Simulation summary

We ran rVV10 on CSe₂ (space group Pa-3, #205) (at a pressure of 6 GPa) and found that its calculated lowest direct bandgap is 1.626 eV.
We ran PBEsol on Sn6GeSi5 (space group P3m1) and found that its volume is 27.0 Å³/atom.
When GeTe₃ (space group P4/mmm, #123) is calculated with r2SCAN, the bulk modulus K is 53 GPa.
When CMo₃N₂Ti₃ (space group P31m, #157) is calculated with PET-OMat-S (machine-learned potential), the second-order elastic constant C44 is 67.73 GPa, the Hill-averaged Poisson ratio is 0.305, the longitudinal wave velocity of the polycrystalline aggregate is 7.027 km/s, the polycrystalline transverse sound velocity is 3.725 km/s and the Debye temperature from elastic constants is 535.2 K.